We ran hybrid DFT (HSE06) on Ta₅V [Cmmm] (+1.5% biaxial strain in the (010) plane) and found that its near-Fermi-level density of states (DOS, window half-width ≈ 0.2 eV) is 1.040 states/eV per atom, its energy relative to the unstrained structure is 5.471 meV per atom and its mean in-plane normal stress in the tension-positive convention is 3.352 GPa.